Formula  Space group  observed  Method  Theoretical minimum direct band gap [eV]  Mass density [g/cm^3]  Energy above the convex hull of competing phases [meV/atom]
Ba3Mn2O8  R-3m, No. 166  density = 5.25 g/cm³  HSE06  3.74  5.32  4